| compound | space group | system | method | remark | top zone-centre optical mode [cm-1] |
|---|---|---|---|---|---|
| BaPtSi$_3$ | I4mm, no. 107 | -4.5% (001) biaxial strain | PBEsol | without LO-TO splitting | 365 |
| nickeline (nickel arsenide) | P6$_3$/mmc, no. 194 | +2.25% biaxial strain in (0001), no Poisson relaxation | LDA | without LO-TO splitting | 290 |
| Ba2SrCaS4 | P2/m | - | PBEsol | without LO-TO splitting | 247 |
| C$_8$H$_6$O$_4$ | P$\bar{1}$, no. 2 | under an applied pressure of 1 GPa | HSE06+D3(BJ) | without LO-TO splitting | 3282 |
| Ga$_3$In$_3$Se$_4$Te$_2$ | Cm, no. 8 | - | PET-MAD-S 1.6+D3(BJ) (machine-learned potential) | without LO-TO splitting | 292 |
| As$_5$Ga$_6$Sb | P3m1, no. 156 | - | GFN1-xTB (tight binding) | without LO-TO splitting | 246 |
| CoIr$_2$Mn$_{13}$ | P4/mmm, no. 123 | - | r²SCAN | doubtful: it relaxed to a cell whose proportions differ from the given one's by over 8%; without LO-TO splitting | 273 |
| Ag$_2$Nb | Immm, no. 71 | - | PET-OMat-S (machine-learned potential) | without LO-TO splitting | 181 |
| C$_{18}$H$_8$N$_4$O$_2$ | C2/m, no. 12 | under an applied pressure of 2 GPa | r2SCAN+D3(BJ) | without LO-TO splitting | 3206 |
| GeC | P63/mmc | - | GFN1-xTB (tight binding) | doubtful: it relaxed to a cell whose proportions differ from the given one's by over 8%; without LO-TO splitting | 808 |
| Pt3Ti2CuAl6 | Cmmm | - | EAM (force field) | doubtful: it relaxed to a cell whose proportions differ from the given one's by over 8%; without LO-TO splitting | 314 |
| AlFeMn$_2$ | Fm$\bar{3}$m, no. 225 | - | PET-OMat-S (machine-learned potential) | not the ground state; without LO-TO splitting | 365 |